PdTiSi2 (P21/m), (010) surface, thickness t = 7.0 Å
functional: GGA-PBEsol
nearest-neighbor distance averaged over all atoms: 2.414 Å
slab thickness between the outermost nuclei: 5.659 Å
min. internuclear distance: 2.315 Å

MoTaCN (P3m1), (11-20) surface, thickness t = 4.4 Å
functional: GGA-PBE
nearest-neighbor distance averaged over all atoms: 2.102 Å
slab thickness between the outermost nuclei: 2.832 Å
min. internuclear distance: 2.079 Å